Simulation summary

We ran rev-vdW-DF2//r2SCAN+rVV10 on the reaction Ni* + TMEDA(g) → Ni(TMEDA)* (TMEDA = tetramethylethylenediamine) at a top Ni atom (originally bonded to 5 F) on NiF₂ (110) surface (1.20 nm² cell) (remark: not checked against measurements) and found that its energy change on ligand uptake is -2.82 eV.
When the reaction Al(NMe2)* + F* + HNMe2(g) → Al(NMe2)2* + HF(g) at a top Al atom (originally bonded to 6 F) on α-AlF3(01-12) at its sixfold site (1.92 nm² cell) is calculated with RPBE//r2SCAN+rVV10 (remark: not checked against measurements; a state may be metastable), the energy change on ligand uptake is 2.19 eV.